DFT results

crystal	symmetry	functional	energy relative to the I41/a structure [meV/atom]
ordered Hf0.5Zr0.5O2	R-3m, rhombohedral	DFT (PBEsol)	21.45